Simulation summary

1. GdInO2 in No. 12: r2SCAN (remark: the magnetic order is undecided) magnetic moment 0.00 Bohr magnetons per atom